Calculated properties

Within r²SCAN, BaMg9Ga3 in C2/m is found to have a states at the Fermi level per eV per atom of its element (Ba 5d) of 0.76, a states at the Fermi level per eV per atom of its element (Ga 4s) of 0.062 and a states at the Fermi level per eV per atom of its element (Ga 4p) of 0.39. Within r²SCAN, Ti$_4$AlPN$_2$ in P-6m2 is found to have a colour CIELAB (L*) of 78, a colour CIELAB (a*) of -2, a colour CIELAB (b*) of -1 and a colour CIELAB (C*) of 2.